Crystal  Symmetry  Method  Result  observed
Zr9Pt11  I4/m  r²SCAN  mass density 13.29 g/cm^3; energy relative to the most stable decomposition products 98 meV per atom; cohesive energy 6.78 eV/atom; DOS at the Fermi level 0.57 per eV per atom  -
monoclinic Sr3Si2N2  P2_1/m, #11  r²SCAN  mass density 3.77 g/cm^3; energy relative to the most stable decomposition products 97 meV per atom; cohesive energy 4.37 eV/atom; DOS at the Fermi level 0.16 per eV per atom  -
monoclinic thorium aluminum carbide (Th3Al2C4)  P2/m, #10  r²SCAN  mass density 8.78 g/cm^3; energy relative to the most stable decomposition products 78 meV per atom; cohesive energy 6.53 eV/atom; DOS at the Fermi level 0.22 per eV per atom  -
LiRhSeS  P3m1  r²SCAN  mass density 5.42 g/cm^3; energy relative to the most stable decomposition products 11 meV per atom; cohesive energy 4.03 eV/atom  -
rhombohedral rhodium platinum bismuth telluride (RhPt2Bi2Te2)  R3m, #160  r²SCAN+rVV10  mass density 11.48 g/cm^3; cohesive energy 4.25 eV/atom; DOS at the Fermi level 0.452 per eV per atom  -
tetragonal ScMoGeH  I4/mmm, #139  GGA-PBEsol  mass density 6.75 g/cm^3; DOS at the Fermi level 0.47 per eV per atom  -
GeWO4  C2/c  r²SCAN+D4  mass density 6.45 g/cm^3; energy relative to the most stable decomposition products 199 meV per atom  -
marcasite-type FeSe2  Pnnm  r²SCAN+rVV10  mass density 7.28 g/cm^3; cohesive energy 3.78 eV/atom  density 7.134 g/cm³ (300 K)